Relaxed structures from a DFT study of (CH3)3CNH2 adsorbed on Ir(111) precovered with 2.5 Me-amd per nm²

They can include metastable forms and reference structures, such as a clean host or a free molecule. Learned potentials proposed many of the starting structures, and made any amorphous part.

A slab (C20H47Ir150N9), relaxed in rev-vdW-DF2 with the first 100 atoms held:
226
Lattice="13.643 0 0 -6.8215 11.8152 0 0 0 30" pbc="T T F"
Ir 1.364 0.788 6
Ir 4.093 0.788 6
Ir 6.821 0.788 6
Ir 9.55 0.788 6
Ir 12.279 0.788 6
Ir 0 3.151 6
Ir 2.729 3.151 6
Ir 5.457 3.151 6
Ir 8.186 3.151 6
Ir 10.914 3.151 6
Ir -1.364 5.514 6
Ir 1.364 5.514 6
Ir 4.093 5.514 6
Ir 6.822 5.514 6
Ir 9.55 5.514 6
Ir -2.729 7.877 6
Ir 0 7.877 6
Ir 2.729 7.877 6
Ir 5.457 7.877 6
Ir 8.186 7.877 6
Ir -4.093 10.24 6
Ir -1.364 10.24 6
Ir 1.364 10.24 6
Ir 4.093 10.24 6
Ir 6.822 10.24 6
Ir 0 0 8.228
Ir 2.729 0 8.228
Ir 5.457 0 8.228
Ir 8.186 0 8.228
Ir 10.914 0 8.228
Ir -1.364 2.363 8.228
Ir 1.364 2.363 8.228
Ir 4.093 2.363 8.228
Ir 6.822 2.363 8.228
Ir 9.55 2.363 8.228
Ir -2.729 4.726 8.228
Ir 0 4.726 8.228
Ir 2.729 4.726 8.228
Ir 5.457 4.726 8.228
Ir 8.186 4.726 8.228
Ir -4.093 7.089 8.228
Ir -1.364 7.089 8.228
Ir 1.364 7.089 8.228
Ir 4.093 7.089 8.228
Ir 6.821 7.089 8.228
Ir -5.457 9.452 8.228
Ir -2.729 9.452 8.228
Ir 0 9.452 8.228
Ir 2.729 9.452 8.228
Ir 5.457 9.452 8.228
Ir 0 1.575 10.456
Ir 2.729 1.575 10.456
Ir 5.457 1.575 10.456
Ir 8.186 1.575 10.456
Ir 10.914 1.575 10.456
Ir -1.364 3.938 10.456
Ir 1.364 3.938 10.456
Ir 4.093 3.938 10.456
Ir 6.822 3.938 10.456
Ir 9.55 3.938 10.456
Ir -2.729 6.301 10.456
Ir 0 6.301 10.456
Ir 2.729 6.301 10.456
Ir 5.457 6.301 10.456
Ir 8.186 6.301 10.456
Ir -4.093 8.665 10.456
Ir -1.364 8.665 10.456
Ir 1.364 8.665 10.456
Ir 4.093 8.665 10.456
Ir 6.821 8.665 10.456
Ir -5.457 11.027 10.456
Ir -2.729 11.027 10.456
Ir 0 11.027 10.456
Ir 2.729 11.027 10.456
Ir 5.457 11.027 10.456
Ir 1.364 0.788 12.684
Ir 4.093 0.788 12.684
Ir 6.821 0.788 12.684
Ir 9.55 0.788 12.684
Ir 12.279 0.788 12.684
Ir 0 3.151 12.684
Ir 2.729 3.151 12.684
Ir 5.457 3.151 12.684
Ir 8.186 3.151 12.684
Ir 10.914 3.151 12.684
Ir -1.364 5.514 12.684
Ir 1.364 5.514 12.684
Ir 4.093 5.514 12.684
Ir 6.822 5.514 12.684
Ir 9.55 5.514 12.684
Ir -2.729 7.877 12.684
Ir 0 7.877 12.684
Ir 2.729 7.877 12.684
Ir 5.457 7.877 12.684
Ir 8.186 7.877 12.684
Ir -4.093 10.24 12.684
Ir -1.364 10.24 12.684
Ir 1.364 10.24 12.684
Ir 4.093 10.24 12.684
Ir 6.822 10.24 12.684
Ir 8.189 -0.001 14.878
Ir 10.929 0.012 14.948
Ir 6.809 2.35 14.913
Ir 1.349 2.35 14.916
Ir 4.106 2.353 14.911
Ir 9.564 2.356 14.911
Ir 12.276 2.358 14.907
Ir -2.733 4.745 14.905
Ir 0.003 4.725 14.872
Ir 2.728 4.743 14.91
Ir 5.459 4.724 14.88
Ir 8.187 4.741 14.903
Ir -4.09 7.09 14.906
Ir -1.38 7.086 14.909
Ir 1.366 7.095 14.905
Ir 4.076 7.081 14.911
Ir 6.841 7.08 14.915
Ir 0.016 9.443 14.914
Ir 2.721 9.445 14.914
Ir -5.456 9.457 14.879
Ir -2.721 9.47 14.912
Ir 5.455 9.459 14.899
Ir -4.077 11.807 14.918
Ir -1.366 11.813 14.906
Ir 13.627 0.012 14.953
Ir 9.532 3.921 17.041
Ir -1.353 3.984 17.038
Ir -0.019 6.286 17.044
Ir 4.117 8.657 17.05
Ir 2.717 1.6 17.051
Ir 8.182 1.56 17.061
Ir 4.096 3.943 17.055
Ir 6.818 3.942 17.055
Ir 1.354 3.954 17.061
Ir 5.456 6.29 17.056
Ir -4.099 8.694 17.051
Ir -1.362 8.669 17.058
Ir 6.839 8.654 17.056
Ir -5.444 11.02 17.066
Ir 0.029 11.025 17.051
Ir 2.707 11.035 17.073
Ir 0.002 1.606 17.192
Ir 5.448 1.583 17.205
Ir 10.905 1.609 17.197
Ir -2.74 6.304 17.192
Ir 2.73 6.306 17.206
Ir 8.184 6.29 17.21
Ir 1.366 8.67 17.196
Ir -2.73 11.039 17.201
Ir 5.471 10.953 17.19
N 5.357 1.412 19.262
N -0.198 1.81 19.265
N 11.114 1.947 19.252
N 8.399 6.241 19.271
N -2.904 6.327 19.25
N 2.571 6.452 19.261
N 1.42 8.492 19.255
N -2.587 11.171 19.26
H 6.056 3.37 19.412
H 3.891 4.847 19.45
H 6.369 5.78 19.418
H -3.834 9.505 19.431
H 0.842 10.49 19.449
N 5.314 11.036 19.362
H 12.711 0.069 19.503
H -0.873 5.887 19.461
H 4.91 8.295 19.506
H 4.334 11.335 19.451
H 1.784 1.26 19.606
H 9.091 1.587 19.59
H 7.338 9.119 19.572
C 12.288 2.214 19.832
C 4.871 0.343 19.902
H 9.568 3.266 19.905
C 9.573 6.363 19.904
C 1.881 7.409 19.893
C 1.032 1.937 20.041
C 9.895 2.211 20.011
H 1.448 2.96 19.976
C -1.662 6.432 20.007
C 5.909 2.499 20.066
C 3.194 5.417 20.081
C 7.201 6.042 20.086
H -1.33 7.484 20.081
C 0.854 9.573 20.058
C -3.134 10.078 20.057
C 4.722 8.88 20.424
H 3.666 9.188 20.413
H -2.344 9.377 20.386
H -0.191 9.366 20.357
H -5.924 10.649 20.39
H 6.898 2.241 20.492
H 2.454 4.699 20.48
C 7.101 9.74 20.455
C 5.624 10.102 20.495
H 6.907 6.956 20.629
H 7.334 5.219 20.813
H 5.229 2.794 20.886
H 3.761 5.85 20.925
H -3.68 10.442 20.943
H -1.74 6.001 21.017
H 1.451 9.772 20.966
H 0.882 1.667 21.102
H 10.014 1.963 21.081
C -1.316 2.952 21.151
H -0.402 3.555 21.217
H 11.469 3.628 21.23
H 4.894 8.229 21.298
C 5.051 0.245 21.404
C 9.58 6.562 21.408
C 1.606 7.251 21.374
H 7.385 9.191 21.369
H 1.48 6.192 21.63
H 5.951 0.778 21.728
H -3.295 7.292 21.697
H 0.691 7.779 21.663
H -1.674 11.016 21.722
H 8.615 6.934 21.764
C 5.322 10.882 21.789
H 4.274 11.225 21.807
H 4.191 0.679 21.942
H 9.793 5.622 21.946
H 5.98 11.76 21.881
H 12.305 2.273 22.02
H 2.431 7.645 21.991
H 5.487 10.24 22.668

A slab (C20H47Ir150N9), relaxed in rev-vdW-DF2 with the first 100 atoms held:
226
Lattice="13.643 0 0 -6.8215 11.8152 0 0 0 30" pbc="T T F"
Ir 1.364 0.788 6
Ir 4.093 0.788 6
Ir 6.821 0.788 6
Ir 9.55 0.788 6
Ir 12.279 0.788 6
Ir 0 3.151 6
Ir 2.729 3.151 6
Ir 5.457 3.151 6
Ir 8.186 3.151 6
Ir 10.914 3.151 6
Ir -1.364 5.514 6
Ir 1.364 5.514 6
Ir 4.093 5.514 6
Ir 6.822 5.514 6
Ir 9.55 5.514 6
Ir -2.729 7.877 6
Ir 0 7.877 6
Ir 2.729 7.877 6
Ir 5.457 7.877 6
Ir 8.186 7.877 6
Ir -4.093 10.24 6
Ir -1.364 10.24 6
Ir 1.364 10.24 6
Ir 4.093 10.24 6
Ir 6.822 10.24 6
Ir 0 0 8.228
Ir 2.729 0 8.228
Ir 5.457 0 8.228
Ir 8.186 0 8.228
Ir 10.914 0 8.228
Ir -1.364 2.363 8.228
Ir 1.364 2.363 8.228
Ir 4.093 2.363 8.228
Ir 6.822 2.363 8.228
Ir 9.55 2.363 8.228
Ir -2.729 4.726 8.228
Ir 0 4.726 8.228
Ir 2.729 4.726 8.228
Ir 5.457 4.726 8.228
Ir 8.186 4.726 8.228
Ir -4.093 7.089 8.228
Ir -1.364 7.089 8.228
Ir 1.364 7.089 8.228
Ir 4.093 7.089 8.228
Ir 6.821 7.089 8.228
Ir -5.457 9.452 8.228
Ir -2.729 9.452 8.228
Ir 0 9.452 8.228
Ir 2.729 9.452 8.228
Ir 5.457 9.452 8.228
Ir 0 1.575 10.456
Ir 2.729 1.575 10.456
Ir 5.457 1.575 10.456
Ir 8.186 1.575 10.456
Ir 10.914 1.575 10.456
Ir -1.364 3.938 10.456
Ir 1.364 3.938 10.456
Ir 4.093 3.938 10.456
Ir 6.822 3.938 10.456
Ir 9.55 3.938 10.456
Ir -2.729 6.301 10.456
Ir 0 6.301 10.456
Ir 2.729 6.301 10.456
Ir 5.457 6.301 10.456
Ir 8.186 6.301 10.456
Ir -4.093 8.665 10.456
Ir -1.364 8.665 10.456
Ir 1.364 8.665 10.456
Ir 4.093 8.665 10.456
Ir 6.821 8.665 10.456
Ir -5.457 11.027 10.456
Ir -2.729 11.027 10.456
Ir 0 11.027 10.456
Ir 2.729 11.027 10.456
Ir 5.457 11.027 10.456
Ir 1.364 0.788 12.684
Ir 4.093 0.788 12.684
Ir 6.821 0.788 12.684
Ir 9.55 0.788 12.684
Ir 12.279 0.788 12.684
Ir 0 3.151 12.684
Ir 2.729 3.151 12.684
Ir 5.457 3.151 12.684
Ir 8.186 3.151 12.684
Ir 10.914 3.151 12.684
Ir -1.364 5.514 12.684
Ir 1.364 5.514 12.684
Ir 4.093 5.514 12.684
Ir 6.822 5.514 12.684
Ir 9.55 5.514 12.684
Ir -2.729 7.877 12.684
Ir 0 7.877 12.684
Ir 2.729 7.877 12.684
Ir 5.457 7.877 12.684
Ir 8.186 7.877 12.684
Ir -4.093 10.24 12.684
Ir -1.364 10.24 12.684
Ir 1.364 10.24 12.684
Ir 4.093 10.24 12.684
Ir 6.822 10.24 12.684
Ir 5.457 0 14.909
Ir 10.916 0.008 14.91
Ir 13.64 0.003 14.918
Ir 1.349 2.356 14.895
Ir 4.11 2.353 14.91
Ir 6.806 2.351 14.917
Ir 9.564 2.354 14.911
Ir -2.722 4.741 14.914
Ir -0.002 4.741 14.914
Ir 2.732 4.724 14.874
Ir 5.463 4.742 14.913
Ir 8.193 4.722 14.883
Ir -4.076 7.079 14.911
Ir -1.36 7.086 14.907
Ir 1.348 7.08 14.912
Ir 4.097 7.091 14.913
Ir 6.809 7.081 14.909
Ir 2.744 9.439 14.911
Ir 5.444 9.44 14.909
Ir -5.462 9.466 14.903
Ir -2.728 9.451 14.873
Ir 0.004 9.466 14.908
Ir -4.113 11.806 14.906
Ir 1.347 11.803 14.914
Ir 12.28 2.344 14.954
Ir 2.748 1.594 17.041
Ir 1.394 3.946 17.047
Ir -4.086 8.669 17.05
Ir -1.379 8.693 17.045
Ir 6.845 8.671 17.047
Ir -2.763 10.997 17.048
Ir 8.198 1.595 17.061
Ir -1.371 3.932 17.059
Ir 4.082 3.95 17.059
Ir 6.835 3.941 17.061
Ir 9.535 3.951 17.069
Ir 2.717 6.279 17.052
Ir 8.188 6.297 17.057
Ir 1.366 8.661 17.053
Ir 2.714 11.016 17.058
Ir 5.436 11.004 17.06
Ir 0.038 1.589 17.195
Ir 5.458 1.577 17.19
Ir 10.888 1.583 17.201
Ir -2.717 6.31 17.207
Ir 0.002 6.299 17.194
Ir 5.471 6.308 17.201
Ir 4.105 8.657 17.199
Ir -5.463 11.044 17.197
Ir -0.013 11.036 17.194
N 5.398 1.329 19.247
N -0.303 11.091 19.238
N 0.347 1.541 19.273
N -0.148 6.314 19.258
N -2.489 6.415 19.267
N 5.45 6.489 19.265
N 4.232 8.489 19.264
N -5.641 11.17 19.263
H 10.929 0.287 19.415
N 11.005 1.313 19.38
H 4.595 3.246 19.435
H 6.419 4.639 19.409
H 1.896 5.891 19.409
H -4.932 9.215 19.351
H 0.854 9.37 19.443
H 2.999 10.156 19.433
H 12.009 1.504 19.54
H 8.275 1.619 19.51
H 1.313 3.402 19.487
H 9.649 3.737 19.531
H 9.079 6.315 19.459
H -0.445 3.459 19.663
C 5.784 0.207 19.86
C 0.816 0.451 19.921
C 0.443 2.852 19.91
C -1.312 6.465 19.902
C 4.912 7.529 19.906
C 4.657 2.319 20.022
C 1.084 6.276 20.045
C 0.063 9.9 19.993
C -5.275 9.991 20.046
C 6.151 5.483 20.062
C -3.696 6.618 20.063
H -0.792 9.201 20.075
C 3.683 9.571 20.067
H 3.613 1.996 20.208
H -3.83 7.683 20.325
C 10.163 3.393 20.449
H 11.176 3.823 20.442
H 1.39 7.285 20.383
H 4.48 10.251 20.433
H 8.768 0.22 20.499
C 8.775 1.32 20.452
C 10.19 1.876 20.516
H 7.094 5.874 20.487
H 7.503 9.58 20.601
H -4.456 10.205 20.756
H 5.519 5.098 20.881
H 0.996 5.613 20.924
H 3.111 9.203 20.938
H 5.152 2.548 20.982
H 0.567 2.81 21.003
H 9.952 6.023 20.99
H 0.437 10.142 21.005
H 8.183 1.715 21.294
H 9.614 3.785 21.321
C -1.456 11.761 21.293
C 0.897 0.427 21.434
C -1.308 6.713 21.398
C 5.075 7.644 21.409
H -1.777 10.716 21.404
H 4.533 0.586 21.595
H -0.342 7.094 21.742
H -2.074 7.451 21.669
H 5.21 8.689 21.711
H 1.943 0.486 21.777
C 10.866 1.429 21.823
H 5.941 7.081 21.767
H -6.337 11.3 21.819
H 10.955 0.331 21.873
H 0.34 1.242 21.899
H 11.873 1.865 21.912
H 4.183 7.261 21.934
H 6.197 0.112 21.999
H -1.53 5.789 21.96
H 10.274 1.763 22.688

A slab (C20H47Ir150N9), relaxed in rev-vdW-DF2 with the first 100 atoms held:
226
Lattice="13.643 0 0 -6.8215 11.8152 0 0 0 30" pbc="T T F"
Ir 1.364 0.788 6
Ir 4.093 0.788 6
Ir 6.821 0.788 6
Ir 9.55 0.788 6
Ir 12.279 0.788 6
Ir 0 3.151 6
Ir 2.729 3.151 6
Ir 5.457 3.151 6
Ir 8.186 3.151 6
Ir 10.914 3.151 6
Ir -1.364 5.514 6
Ir 1.364 5.514 6
Ir 4.093 5.514 6
Ir 6.822 5.514 6
Ir 9.55 5.514 6
Ir -2.729 7.877 6
Ir 0 7.877 6
Ir 2.729 7.877 6
Ir 5.457 7.877 6
Ir 8.186 7.877 6
Ir -4.093 10.24 6
Ir -1.364 10.24 6
Ir 1.364 10.24 6
Ir 4.093 10.24 6
Ir 6.822 10.24 6
Ir 0 0 8.228
Ir 2.729 0 8.228
Ir 5.457 0 8.228
Ir 8.186 0 8.228
Ir 10.914 0 8.228
Ir -1.364 2.363 8.228
Ir 1.364 2.363 8.228
Ir 4.093 2.363 8.228
Ir 6.822 2.363 8.228
Ir 9.55 2.363 8.228
Ir -2.729 4.726 8.228
Ir 0 4.726 8.228
Ir 2.729 4.726 8.228
Ir 5.457 4.726 8.228
Ir 8.186 4.726 8.228
Ir -4.093 7.089 8.228
Ir -1.364 7.089 8.228
Ir 1.364 7.089 8.228
Ir 4.093 7.089 8.228
Ir 6.821 7.089 8.228
Ir -5.457 9.452 8.228
Ir -2.729 9.452 8.228
Ir 0 9.452 8.228
Ir 2.729 9.452 8.228
Ir 5.457 9.452 8.228
Ir 0 1.575 10.456
Ir 2.729 1.575 10.456
Ir 5.457 1.575 10.456
Ir 8.186 1.575 10.456
Ir 10.914 1.575 10.456
Ir -1.364 3.938 10.456
Ir 1.364 3.938 10.456
Ir 4.093 3.938 10.456
Ir 6.822 3.938 10.456
Ir 9.55 3.938 10.456
Ir -2.729 6.301 10.456
Ir 0 6.301 10.456
Ir 2.729 6.301 10.456
Ir 5.457 6.301 10.456
Ir 8.186 6.301 10.456
Ir -4.093 8.665 10.456
Ir -1.364 8.665 10.456
Ir 1.364 8.665 10.456
Ir 4.093 8.665 10.456
Ir 6.821 8.665 10.456
Ir -5.457 11.027 10.456
Ir -2.729 11.027 10.456
Ir 0 11.027 10.456
Ir 2.729 11.027 10.456
Ir 5.457 11.027 10.456
Ir 1.364 0.788 12.684
Ir 4.093 0.788 12.684
Ir 6.821 0.788 12.684
Ir 9.55 0.788 12.684
Ir 12.279 0.788 12.684
Ir 0 3.151 12.684
Ir 2.729 3.151 12.684
Ir 5.457 3.151 12.684
Ir 8.186 3.151 12.684
Ir 10.914 3.151 12.684
Ir -1.364 5.514 12.684
Ir 1.364 5.514 12.684
Ir 4.093 5.514 12.684
Ir 6.822 5.514 12.684
Ir 9.55 5.514 12.684
Ir -2.729 7.877 12.684
Ir 0 7.877 12.684
Ir 2.729 7.877 12.684
Ir 5.457 7.877 12.684
Ir 8.186 7.877 12.684
Ir -4.093 10.24 12.684
Ir -1.364 10.24 12.684
Ir 1.364 10.24 12.684
Ir 4.093 10.24 12.684
Ir 6.822 10.24 12.684
Ir 4.08 2.348 14.906
Ir 1.38 2.354 14.905
Ir 6.837 2.35 14.91
Ir 12.265 2.352 14.903
Ir 0.001 4.744 14.9
Ir 2.734 4.729 14.877
Ir 5.464 4.726 14.895
Ir 8.205 4.712 14.92
Ir 10.904 4.713 14.902
Ir -4.092 7.089 14.876
Ir -1.36 7.087 14.906
Ir 1.352 7.082 14.914
Ir 4.107 7.082 14.915
Ir 6.81 7.078 14.909
Ir -2.718 9.439 14.919
Ir -0.008 9.438 14.903
Ir -5.452 9.471 14.922
Ir 2.731 9.471 14.918
Ir 5.461 9.455 14.885
Ir -6.807 11.808 14.915
Ir -4.097 11.812 14.904
Ir -1.365 11.814 14.876
Ir 1.371 11.813 14.908
Ir 10.897 0.013 14.954
Ir 9.539 2.351 14.964
Ir -0.001 1.603 17.044
Ir 6.814 3.934 17.046
Ir -1.328 3.958 17.037
Ir 1.378 3.951 17.049
Ir -2.761 6.305 17.049
Ir -2.709 11.024 17.048
Ir -0.041 11.012 17.041
Ir 5.441 1.565 17.057
Ir 4.091 3.939 17.051
Ir 2.729 6.295 17.061
Ir 8.187 6.315 17.063
Ir -4.098 8.641 17.069
Ir 1.386 8.669 17.054
Ir 4.107 8.667 17.064
Ir 6.82 8.66 17.073
Ir 5.461 11.002 17.061
Ir 2.722 1.583 17.199
Ir 8.134 1.551 17.185
Ir 10.965 1.615 17.188
Ir 9.572 3.954 17.2
Ir 0.005 6.316 17.199
Ir 5.438 6.307 17.219
Ir -1.365 8.663 17.194
Ir -5.46 11.039 17.195
Ir 2.714 11.024 17.199
N 8.051 1.305 19.235
N 11.05 1.853 19.238
N 2.418 11.107 19.244
N 2.624 1.435 19.256
N 9.858 3.871 19.259
H 5.338 4.825 19.319
N -0.189 6.422 19.25
N -1.229 8.517 19.252
N -5.31 11.194 19.25
H 7.281 3.226 19.445
H 3.266 3.405 19.412
H 1.028 4.739 19.444
H 8.689 5.587 19.434
N 5.61 5.818 19.39
H 7.047 9.578 19.399
H -1.731 10.536 19.45
H 5.08 11.768 19.418
H 6.635 5.818 19.479
H 3.711 9.5 19.474
H 3.185 7.02 19.646
C 8.48 0.205 19.859
C 2.144 0.363 19.895
C 10.585 2.93 19.878
C -0.814 7.417 19.89
H 5.408 8.402 19.944
C 11.839 0.887 19.997
C 7.296 2.28 20.008
C 9.4 5.013 20.047
C 0.239 5.254 20.014
C -1.782 9.612 20.045
C 2.883 9.969 20.023
C 7.748 10.123 20.043
H 12.878 1.243 20.148
H 6.241 1.965 20.137
C 3.144 2.529 20.066
H -0.587 4.527 20.135
H 2.094 9.199 20.134
H 10.224 5.712 20.288
H -2.848 9.436 20.287
H 3.092 5.427 20.427
H -5.136 9.391 20.381
H 4.138 2.294 20.494
C 3.503 6.44 20.529
C 5.022 6.4 20.644
C 5.611 7.789 20.833
H 2.455 2.801 20.887
H 7.191 10.504 20.917
H 11.384 0.654 20.976
H 7.746 2.47 20.999
H 8.898 4.701 20.981
H 0.648 5.523 21.001
H 6.703 7.732 20.967
H -1.218 9.775 20.979
H 3.254 10.266 21.02
C 1.243 11.778 21.297
C 2.329 0.261 21.395
C 10.912 3.089 21.35
H 3.072 6.9 21.433
C -1.082 7.287 21.377
H 7.093 0.426 21.505
H 1.149 10.705 21.497
H 11.931 2.74 21.56
H 3.247 0.769 21.712
H 10.845 4.132 21.672
H 5.042 4.463 21.664
H -1.224 6.239 21.66
H -1.989 7.835 21.659
H 5.176 8.278 21.718
H -4.426 11.03 21.713
C 5.435 5.483 21.807
H 1.487 0.722 21.941
H 6.532 5.424 21.892
H 8.795 0.372 22.015
H 10.225 2.499 21.981
H -0.247 7.684 21.98
H 5.039 5.871 22.758
